First-principles data

LDA run on Ti₂V₂W₃ (R3̄m, no. 166) finished: average DOS within approximately ±0.2 eV of the Fermi level = 1.433 states/eV per atom
revM11 run on AlBNAs (R3m, no. 160) finished: computed lowest direct band-gap energy E_dir = 6.367 eV
GLLB-SC run on CaMg₂Sb₂ (P3̄m1, no. 164), +3% biaxial strain in the (0001) plane finished: direction-averaged hole mass mh (harmonic mean) = 0.248 m₀
PBEsol run on GaInNAs (Pmn2₁, no. 31) finished: average DOS within approximately ±0.2 eV of the Fermi level = 0.025 states/eV per atom
PBEsol run on Al₇P₃As₂Sb₂ (R3m, no. 160) (remark: without LO-TO splitting) finished: top zone-centre optical mode = 448 cm-1
r2SCAN+rVV10 run on VTiCN (R3m, no. 160), at 2.5 GPa finished: mean atomic volume = 9.2 Å³ per atom
r2SCAN+D3(BJ) run on Nb3Ta2Mo (Amm2) finished: average DOS within approximately ±0.2 eV of the Fermi level = 1.107 states/eV per atom
MACE-MPA-0 (machine-learned potential) run on RuPdSi₂ (Fm3̄m, no. 225) finished: bulk modulus B = 222 GPa
r2SCAN run on InAl₃N₃Sb (P3m1, no. 156) finished: mean atomic volume = 16.0 Å³ per atom
r2SCAN run on KInSiGeO6 (C2) finished: mean atomic volume = 12.9 Å³ per atom
LDA run on GaTaO₄ (C2/m, no. 12) (remark: doubtful) finished: electron effective mass = 1.44 m₀
SevenNet-l3i5 (machine-learned potential) run on LiIrSe2 (P-3m1) finished: formation enthalpy = -0.59 eV atom⁻¹